We ran HSE12s on Sn$_{2}$CSi in P$\bar{6}$m2, No. 187 and found that its density of states within about 0.2 eV of the Fermi energy is 0.097 states/eV per atom.
We ran WC on Ta$_{2}$P$_{3}$ in P$\bar{6}$m2, No. 187 (with the lattice vectors of Mo$_{2}$P$_{3}$) and found that its density of states within about 0.2 eV of the Fermi energy is 0.604 states/eV per atom.
When Pt$_{2}$PdSb$_{2}$ in R$\bar{3}$m, No. 166 is calculated with WC, the density of states within about 0.2 eV of the Fermi energy is 0.371 states/eV per atom.
When NbWS$_{2}$Se$_{2}$ in P$\bar{6}$m2, No. 187 is calculated with BEEF-vdW, the density of states within about 0.2 eV of the Fermi energy is 0.468 states/eV per atom.
When Mn2PtGe in P4/mmm is calculated with HSE03, the density of states within about 0.2 eV of the Fermi energy is 0.330 states/eV per atom, the DOS spin polarization near E$_{F}$ is -5.85 % and the maximum local spin moment is 4.326 μ_B.
When Fe$_{2}$Y$_{2}$CSi$_{2}$ in C2/m, No. 12 (external pressure of 1.5 GPa) is calculated with PBEsol, the density of states within about 0.2 eV of the Fermi energy is 0.464 states/eV per atom.
We ran BLYP on RhV in Pm$\bar{3}$m, No. 221 and found that its density of states within about 0.2 eV of the Fermi energy is 1.579 states/eV per atom, its ⟨v$_{F}$⟩ is 2.727 10⁵ m/s, its DOS spin polarization near E$_{F}$ is 67.90 % and its maximum local spin moment is 1.505 μ_B.
When Cu$_{5}$W in R32, No. 155 is calculated with PBEsol+SOC, the density of states within about 0.2 eV of the Fermi energy is 0.858 states/eV per atom, the maximum local spin moment is 0.182 μ_B and the maximum absolute local orbital moment is 0.024 μ_B.
When Al$_{5}$PtMg in P4/mmm, No. 123 is calculated with r2SCAN, the density of states within about 0.2 eV of the Fermi energy is 0.312 states/eV per atom.
We ran vdW-DF-C09 on Au$_{2}$CuLa in I4/mmm, No. 139 and found that its density of states within about 0.2 eV of the Fermi energy is 0.398 states/eV per atom and its ⟨v$_{F}$⟩ is 6.803 10⁵ m/s.
We ran HSE06 on NiPtCoMn in Pmmm, No. 47 (ε$_{biax}$ = +0.75% in the (001) plane) and found that its density of states within about 0.2 eV of the Fermi energy is 0.260 states/eV per atom, its DOS spin polarization near E$_{F}$ is -37.26 %, its maximum local spin moment is 4.229 μ_B, its strain energy is 0.704 meV atom⁻¹ and its direction-averaged in-plane stress σ$_{ip}$ (positive for tension) is 1.204 GPa.
When BaIrPdO6 in P312 (-0.8% biaxial strain in the (0001) plane) is calculated with LDA, the density of states within about 0.2 eV of the Fermi energy is 0.587 states/eV per atom, the DOS spin polarization near E$_{F}$ is 6.78 % and the maximum local spin moment is 1.065 μ_B.